silicon vacancy near the interface between SiO2 and Si(001) in model 3, depth 2.1 Å in Si (interface 1), site coordinated by 4 Si / TASK (remark: one site in one model; the defect moves or rebonds away from this site; includes a wider rearrangement of the stack; its rebonding leaves an atom further out short of a bond; the same calculation in HSE06 missed its lab check) / energy of the +1/0 charge transition level above the valence-band maximum of silicon: 0.28 eV / energy of the 0/-1 charge transition level above the valence-band maximum of silicon: 0.42 eV
interstitial H near the interface of HfSiO4 on Si(001), 0.2 Å into the amorphous HfSiO4 from interface 1, the upper (001) face of Si against HfSiO4, bonded to 1 Hf + 1 Si at charge +1, bonded to 1 Si at charge -1 / r2SCAN meta-GGA (remark: one site in one model; a metastable level in HSE06; its rebonding leaves an atom further out short of a bond; the same calculation in HSE06 missed its lab check) / energy of the 0/-1 charge transition level above the valence-band maximum of silicon: 0.21 eV
Ti on the Si site near the interface of Si4O5N2 on Si(001), a-Si4O5N2 side, 1.5 Å from interface 2, local coordination 1 N + 3 O / HISS (remark: one site in one model; one charge is only metastable; the same calculation in HSE06 missed its lab check) / energy of the 0/-1 charge transition level above the valence-band maximum of silicon: 1.85 eV
interstitial H near the interface of Si3N4 on Si(111), 5.8 Å into the Si from interface 1, bonded to 2 Si at charge +1, bonded to 1 Si at charge -1 / r2SCAN meta-GGA (remark: one site in one model; a metastable level in HSE06; the same calculation in HSE06 missed its lab check) / energy of the +1/0 charge transition level above the valence-band maximum of silicon: 0.59 eV / energy of the 0/-1 charge transition level above the valence-band maximum of silicon: 0.62 eV
an N vacancy with added F near the interface of Si2N2O on Si(001), 0.2 Å into the Si from interface 1 / r2SCAN meta-GGA (remark: one site in one model; one charge is only metastable; the same calculation in HSE06 missed its lab check) / energy of the +2/+1 charge transition level above the valence-band maximum of silicon: -0.14 eV / energy of the +2/0 charge transition level above the valence-band maximum of silicon: -0.14 eV / energy of the +1/0 charge transition level above the valence-band maximum of silicon: -0.15 eV / energy of the 0/-1 charge transition level above the valence-band maximum of silicon: 1.46 eV